Simulation summary

formula & case & functional & remark & result \\
\hline
4-atom Ru cluster on bare β-Si3N4(0001) & most stable cluster geometry obtained, surface reaction not included & PBEsol & the same calculation in r2SCAN+rVV10 missed its lab check; an atom lies within the surface; the surface is metastable, as it has a lower form & energy to remove one atom from the cluster as an isolated adatom -0.15 eV \\
Rh_n (n = 5) on O-precovered Ru(0001) (¼ ML O in hcp hollows, 2×2 periodicity) & most stable cluster geometry obtained, surface reaction not included & PBEsol & the same calculation in r2SCAN+rVV10 missed its lab check; a larger cell may hold a lower, longer shape; rests on an intact structure that is metastable against reacting with the surface & energy to remove one atom from the cluster as an isolated adatom 1.16 eV \\
5-atom Pd cluster on hydroxylated α-Al2O3(0001), with 15.3 bridging OH per nm² & most stable cluster geometry obtained, surface reaction not included & PBEsol & the same calculation in r2SCAN+rVV10 missed its lab check; may include a change of the surface itself & energy to remove one atom from the cluster as an isolated adatom 1.53 eV \\
In_6/ZrN(100) (clean surface) & most stable cluster geometry obtained, surface reaction not included & RPBE & the same calculation in r2SCAN+rVV10 missed its lab check; the program warned about an electronic state & energy to remove one atom from the cluster as an isolated adatom 0.41 eV \\
a 6-atom Mo cluster on monolayer MoS2 & lowest form found, unreacted with the surface & rev-vdW-DF2 & the same calculation in r2SCAN+rVV10 missed its lab check; rests on an intact structure that is metastable against reacting with the surface & energy to remove one atom from the cluster as an isolated adatom 3.79 eV; energy cost of dividing into two surface-bound clusters with 4 and 2 atoms 4.37 eV \\
5-atom Mo cluster on bare Si0.5Ge0.5(100), with buckled dimers (p(2×2)) & most stable cluster geometry obtained, surface reaction not included & r2SCAN+rVV10 & this method missed its lab check; may include a change of the surface itself; an atom lies within the surface; a much lower form may have been missed; rests on an intact structure that is metastable against reacting with the surface & energy to remove one atom from the cluster as an isolated adatom 0.64 eV \\
6-atom Au nanocluster on the CH3-capped Si(111) surface, one CH3 per top Si atom & most stable cluster geometry obtained, surface reaction not included & r2SCAN+rVV10 & this method missed its lab check; may include a change of the surface itself; a larger cell may hold a lower, longer shape; the program warned about an electronic state & energy to remove one atom from the cluster as an isolated adatom 3.06 eV \\
clean Ti-terminated TiN(111) surface with an adsorbed Sn_4 cluster & most stable cluster geometry obtained, surface reaction not included & PBEsol & the same calculation in r2SCAN+rVV10 missed its lab check; includes a change of the slab's own moment; the program warned about an electronic state; the slab's magnetism may be an artefact & energy to remove one atom from the cluster as an isolated adatom 0.32 eV; cluster binding energy per atom with respect to atoms in vacuum (> 0 if bound) 4.86 eV \\
Rh_4 on single-layer MoTe2 & most stable cluster geometry obtained, surface reaction not included & rev-vdW-DF2 & the same calculation in r2SCAN+rVV10 missed its lab check; rests on an intact structure that is metastable against reacting with the surface; the flat form isn't level & energy to remove one atom from the cluster as an isolated adatom 1.41 eV \\
In_4 cluster adsorbed on the α-cristobalite SiO2(101) surface at a coverage of 4.9 single silanols/nm² & most stable cluster geometry obtained, surface reaction not included & PBEsol & the same calculation in r2SCAN+rVV10 missed its lab check; may include a change of the surface itself; a larger cell may hold a lower, longer shape; the flat form isn't level & energy to remove one atom from the cluster as an isolated adatom 1.69 eV \\
Co_4 on single-layer WS2 & most stable cluster geometry obtained, surface reaction not included & r2SCAN+rVV10 & this method missed its lab check; rests on an intact structure that is metastable against reacting with the surface & energy to remove one atom from the cluster as an isolated adatom 1.21 eV; energy cost of dividing into two surface-bound clusters with 2 and 2 atoms 1.63 eV \\
cluster of 6 Rh atoms on the clean (100) surface of distorted cubic TaN & most stable cluster geometry obtained, surface reaction not included & RPBE & the same calculation in r2SCAN+rVV10 missed its lab check; a larger cell may hold a lower, longer shape; rests on an intact structure that is metastable against reacting with the surface; a soft, vacancy-free slab, unlike the real crystal & energy to remove one atom from the cluster as an isolated adatom 1.14 eV \\
Ru_3 on single-layer WSe2 & most stable cluster geometry obtained, surface reaction not included & rev-vdW-DF2 & the same calculation in r2SCAN+rVV10 missed its lab check; rests on an intact structure that is metastable against reacting with the surface & energy to remove one atom from the cluster as an isolated adatom 2.40 eV \\
6-atom Ir cluster on the Co(0001) surface & most stable cluster geometry obtained, surface reaction not included & r2SCAN+rVV10 & this method missed its lab check; a larger cell may hold a lower, longer shape; rests on an intact structure that is metastable against reacting with the surface; the program warned about an electronic state & energy to remove one atom from the cluster as an isolated adatom 1.47 eV \\
4-atom Mg cluster on the W(110) surface & most stable cluster geometry obtained, surface reaction not included & r2SCAN+rVV10 & this method missed its lab check; the program warned about an electronic state & energy to remove one atom from the cluster as an isolated adatom 0.05 eV \\
Mo_4/TiC(100) (clean surface) & most stable cluster geometry obtained, surface reaction not included & RPBE & the same calculation in r2SCAN+rVV10 missed its lab check; rests on an intact structure that is metastable against reacting with the surface & energy to remove one atom from the cluster as an isolated adatom 2.39 eV \\
Mo_6/MgO(100) (clean surface) & most stable cluster geometry obtained, surface reaction not included & PBEsol & the same calculation in r2SCAN+rVV10 missed its lab check; the program warned about an electronic state & energy to remove one atom from the cluster as an isolated adatom 5.05 eV \\
Co_4/RuO2(110) (clean surface) & most stable cluster geometry obtained, surface reaction not included & RPBE & the same calculation in r2SCAN+rVV10 missed its lab check; rests on an intact structure that is metastable against reacting with the surface; the slab's magnetism may be an artefact & energy to remove one atom from the cluster as an isolated adatom 0.78 eV; energy cost of dividing into two surface-bound clusters with 2 and 2 atoms 1.47 eV \\
Al_6 cluster on graphene & most stable cluster geometry obtained, surface reaction not included & r2SCAN+rVV10 & this method missed its lab check; a larger cell may hold a lower, longer shape; the program warned about an electronic state & energy to remove one atom from the cluster as an isolated adatom 2.11 eV \\
3-atom Ta cluster on the Al(111) surface & most stable cluster geometry obtained, surface reaction not included & PBEsol & the same calculation in r2SCAN+rVV10 missed its lab check; includes a reaction with the surface & energy to remove one atom from the cluster as an isolated adatom 2.69 eV \\
Pt_6/TaC(100) (clean surface) & most stable cluster geometry obtained, surface reaction not included & RPBE & the same calculation in r2SCAN+rVV10 missed its lab check; a larger cell may hold a lower, longer shape & energy to remove one atom from the cluster as an isolated adatom 0.44 eV \\
a 3-atom Mo cluster on bare α-MoO3(010) & lowest form found, unreacted with the surface & rev-vdW-DF2 & the same calculation in r2SCAN+rVV10 missed its lab check; an atom lies within the surface & energy to remove one atom from the cluster as an isolated adatom -0.09 eV \\
Ag_6/InP(110) (clean surface) & most stable cluster geometry obtained, surface reaction not included & PBEsol & the same calculation in r2SCAN+rVV10 missed its lab check; may include a change of the surface itself; a larger cell may hold a lower, longer shape; rests on an intact structure that is metastable against reacting with the surface & energy to remove one atom from the cluster as an isolated adatom 0.65 eV \\
Al_5 on clean Ge(100)-p(2×2) with buckled dimers & most stable cluster geometry obtained, surface reaction not included & PBEsol & the same calculation in r2SCAN+rVV10 missed its lab check; an atom lies within the surface; a much lower form may have been missed; rests on an intact structure that is metastable against reacting with the surface; the flat form isn't level & energy to remove one atom from the cluster as an isolated adatom 0.78 eV \\
a 4-atom Mo cluster on bare β-Mo2N(001) & lowest form found, unreacted with the surface & r2SCAN+rVV10 & this method missed its lab check; rests on an intact structure that is metastable against reacting with the surface; the slab's magnetism may be an artefact & energy to remove one atom from the cluster as an isolated adatom 1.74 eV; energy cost of dividing into two surface-bound clusters with 2 and 2 atoms 2.07 eV \\
Cu_6 cluster on H-terminated 4H-SiC(0001) (one H per top-layer Si atom) & most stable cluster geometry obtained, surface reaction not included & rev-vdW-DF2 & the same calculation in r2SCAN+rVV10 missed its lab check; rests on an intact structure that is metastable against reacting with the surface; the program warned about an electronic state & energy to remove one atom from the cluster as an isolated adatom 2.36 eV \\
a 6-atom Pt cluster on Ag(111) & lowest form found, unreacted with the surface & RPBE & the same calculation in r2SCAN+rVV10 missed its lab check; a larger cell may hold a lower, longer shape; rests on an intact structure that is metastable against reacting with the surface; the program warned about an electronic state & energy to remove one atom from the cluster as an isolated adatom 1.45 eV \\
a 6-atom Ir cluster on Ti(0001) & lowest form found, unreacted with the surface & r2SCAN+rVV10 & this method missed its lab check; a larger cell may hold a lower, longer shape; the slab's magnetism may be an artefact & energy to remove one atom from the cluster as an isolated adatom 0.33 eV \\
Cu_5/TiO2(110) (rutile, clean surface) & most stable cluster geometry obtained, surface reaction not included & rev-vdW-DF2 & the same calculation in r2SCAN+rVV10 missed its lab check; the program warned about an electronic state; depends on the slab's thickness & energy to remove one atom from the cluster as an isolated adatom 1.52 eV \\
a 3-atom Cu cluster on Mo(110), with half a layer of O in threefold hollows (2×1) & lowest form found, unreacted with the surface & RPBE & the same calculation in r2SCAN+rVV10 missed its lab check; rests on an intact structure that is metastable against reacting with the surface & energy to remove one atom from the cluster as an isolated adatom 0.35 eV \\
a 5-atom Rh cluster on Ir(111) & lowest form found, unreacted with the surface & PBEsol & the same calculation in r2SCAN+rVV10 missed its lab check; a larger cell may hold a lower, longer shape; its magnetic state differs between methods & energy to remove one atom from the cluster as an isolated adatom 1.06 eV \\